DFT results

crystal	space group	case	theory	result	lab value
Na$_2$WTcO$_6$	P2$_1$/c	transition: Néel	r2SCAN+U fit to orders	θ$_{CW}$ (fit to energies of magnetic configurations) -946 K	-
iron germanium sulfide	I-42m	transition: Néel	r2SCAN fit to orders	θ$_{CW}$ (fit to energies of magnetic configurations) -1538 K; spin-wave bandwidth (total-energy mapping method) 118 meV; magnon velocity from energy mapping 30.6 km s⁻¹	-
NiF3	C2/c	transition: Curie	r2SCAN+U fit to orders	θ$_{CW}$ (fit to energies of magnetic configurations) 289 K; spin-wave bandwidth (total-energy mapping method) 287 meV; magnon stiffness by total-energy mapping analysis 201 meV Å²	-
SrMn$_2$O$_4$	Ama2	transition: Néel	r2SCAN+U+rVV10 fit to orders	θ$_{CW}$ (fit to energies of magnetic configurations) -44 K; spin-wave bandwidth (total-energy mapping method) 22 meV; magnon velocity from energy mapping 5.4 km s⁻¹	-
manganese(II) oxide	P-6m2	transition: Néel	r2SCAN+U fit to orders	θ$_{CW}$ (fit to energies of magnetic configurations) -631 K; spin-wave bandwidth (total-energy mapping method) 43 meV; magnon velocity from energy mapping 16.4 km s⁻¹	MnO (fcc, Fm-3m): Curie-Weiss temperature = -610 K
α-Fe2O3	R-3c	transition: Néel	r2SCAN+U fit to orders	θ$_{CW}$ (fit to energies of magnetic configurations) -1040 K; spin-wave bandwidth (total-energy mapping method) 110 meV; magnon velocity from energy mapping 33.3 km s⁻¹	Curie-Weiss temperature = -2940 K (hematite)
Ca$_2$Mn$_2$SnGe	P4mm	transition: Néel	r2SCAN+rVV10 fit to orders	θ$_{CW}$ (fit to energies of magnetic configurations) -1138 K; spin-wave bandwidth (total-energy mapping method) 127 meV	-
Cs$_2$V$_2$HF$_5$	Ama2	transition: Néel	r2SCAN+U fit to orders	θ$_{CW}$ (fit to energies of magnetic configurations) -454 K; spin-wave bandwidth (total-energy mapping method) 53 meV; magnon velocity from energy mapping 20.2 km s⁻¹	-
MnScTiO$_4$	C2/c	transition: Néel	r2SCAN+U fit to orders	θ$_{CW}$ (fit to energies of magnetic configurations) -51 K	-
Cr$_3$TeBr$_7$	P3m1	transition: Curie	r2SCAN+rVV10 fit to orders	θ$_{CW}$ (fit to energies of magnetic configurations) 231 K	-
CaMn$_4$O$_5$	I-4	transition: Néel	r2SCAN+U fit to orders	θ$_{CW}$ (fit to energies of magnetic configurations) -865 K	-
CaMnAsF	P4/nmm	transition: Néel	r2SCAN fit to orders	θ$_{CW}$ (fit to energies of magnetic configurations) -2522 K	-
ZnCo$_3$O$_4$	Pm	transition: Néel	r2SCAN+U fit to orders	θ$_{CW}$ (fit to energies of magnetic configurations) -255 K	-
CrCo2NaS4	R-3m	transition: Néel	r2SCAN fit to orders	θ$_{CW}$ (fit to energies of magnetic configurations) -421 K	-
RaV$_2$F$_6$	P6$_3$/mmc	transition: Néel	r2SCAN+U fit to orders	θ$_{CW}$ (fit to energies of magnetic configurations) -812 K; spin-wave bandwidth (total-energy mapping method) 89 meV; magnon velocity from energy mapping 31.8 km s⁻¹	-
Cs$_2$NiPdF$_6$	P4/mmm	transition: Néel	r2SCAN+U fit to orders	θ$_{CW}$ (fit to energies of magnetic configurations) -672 K	-